| Compound | System | Functional | Result |
|---|---|---|---|
| intermediate in the aqueous cleavage of the Si-O bond of Si-OH at a bridgehead of the cage Si(OSiH2O)3SiH (a cluster model of SiO2) by acid hydrolysis with H3O⁺ | 3 further explicit waters, etchant at 1 mol/L, associative path; at this point: adduct | B3LYP-D4/C-PCM | Si-O distance (bond to the leaving group) 1.966 Å |
| first intermediate in the aqueous cleavage of the Si-O bond of SiF3-OAl(OH)2(H2O) (a cluster model of a silicate of Al) by HF2⁻ | 3 further explicit waters, etchant at 1 mol/L, associative path; at this point: adduct | B3LYP-D4/C-PCM | Si-O distance (bond to the leaving group) 1.609 Å |
| second intermediate in the aqueous cleavage of the Si-O bond of Si(OH)3-OSi(CH3)3 (a cluster model of a silylated oxide or low-k film) by HF | 3 further explicit waters, etchant at 1 mol/L, associative path; at this point: adduct | B3LYP-D4/C-PCM | Si-O distance (bond to the leaving group) 1.859 Å; Si-F distance (new bond) 1.717 Å; angle between the new bond and the bond to the leaving group 180 degrees |
| first intermediate in the aqueous cleavage of the Si-O bond of Si(OH)2F-OH by acid hydrolysis with H3O⁺ | 3 further explicit waters, etchant at 1 mol/L, associative path; at this point: adduct | B3LYP-D4/C-PCM | Si-O distance (bond to the leaving group) 1.688 Å |
| first transition state in the aqueous cleavage of the Si-O bond of Si(OH)3-OGe(OH)3 (a cluster model of SiGe's oxide) by F⁻ with NH4⁺ | 3 further explicit waters, etchant at 1 mol/L, its parts already together, associative path; at this point: Si-F forms | B3LYP-D4/C-PCM | Si-O distance (bond to the leaving group) 1.645 Å; magnitude of the imaginary frequency 164 cm-1; Si-F distance (forming bond) 2.155 Å; angle between the forming bond and the bond to the leaving group 85 degrees |
| the first transition state in the aqueous cleavage of the Si-O bond of Si(CF3)(OH)2-OSiH3 (a cluster model of a low-k film or a silane's monolayer) by acid hydrolysis with H3O⁺ | 3 further explicit waters, etchant at 1 mol/L, associative path; at this point: Si-O forms | B3LYP-D4/C-PCM | Si-O distance (bond to the leaving group) 1.612 Å; magnitude of the imaginary frequency 128 cm-1; Si-O distance (forming bond) 2.305 Å; angle between the forming bond and the bond to the leaving group 83 degrees |
| the second transition state in the aqueous cleavage of the Si-O bond of Si(OH)2-O in the ring Si(OH)2O(SiH2O)2 (a cluster model of strained SiO2) by H2F3⁻ | 3 further explicit waters, etchant at 1 mol/L, associative path; at this point: Si-O breaks and H transfer | B3LYP-D4/C-PCM | Si-O distance (bond to the leaving group) 2.148 Å; magnitude of the imaginary frequency 197 cm-1 |
| second intermediate in the aqueous cleavage of the Si-O bond of Si-OH at a corner of the cube Si8O12, whose other corners bear H (a cluster model of SiO2) by H3PO4 | 3 further explicit waters, etchant at 1 mol/L, associative path; at this point: adduct | B3LYP-D4/C-PCM | Si-O distance (bond to the leaving group) 1.958 Å |
| the fourth transition state in the aqueous cleavage of the Si-O bond of SiF3-OSi(OH)3 (a cluster model of SiO2) by H3PO4 | 4 further explicit waters, etchant at 1 mol/L, associative path; at this point: H transfer | B3LYP-D4/C-PCM | Si-O distance (bond to the leaving group) 1.973 Å; magnitude of the imaginary frequency 268 cm-1 |
| first TS of Si-O cleavage (SiO₂ cluster model Si(OH)₂F-OSiH₃, etching species F⁻, aqueous) | 1 further explicit water, etchant at 1 mol/L, associative path; at this point: Si-F forms | B3LYP-D4/C-PCM | Si-O distance (bond to the leaving group) 1.631 Å; magnitude of the imaginary frequency 156 cm-1; Si-F distance (forming bond) 2.373 Å; angle between the forming bond and the bond to the leaving group 80 degrees |
| transition state in the aqueous cleavage of the Si-O bond of Si(C(CH3)3)(CH3)2-OSiH3 (a cluster model of a silylated oxide or low-k film) by water | 3 further explicit waters, in pure water, direct path with no adduct; at this point: Si-O forms, Si-O breaks and 4 H transfers | B3LYP-D4/C-PCM | Si-O distance (bond to the leaving group) 2.771 Å; magnitude of the imaginary frequency 99 cm-1; Si-O distance (forming bond) 1.846 Å; angle between the forming bond and the bond to the leaving group 159 degrees |
| first TS of aqueous Si–O bond scission in the low-k OSG cluster model Si(CH₃)₂(OH)–OSi(OH)₃ by the H₂F₃⁻ anion | 3 further explicit waters, etchant at 1 mol/L, associative path; at this point: Si-F forms and H transfer | B3LYP-D4/C-PCM | Si-O distance (bond to the leaving group) 1.778 Å; magnitude of the imaginary frequency 120 cm-1; Si-F distance (forming bond) 2.180 Å; angle between the forming bond and the bond to the leaving group 171 degrees |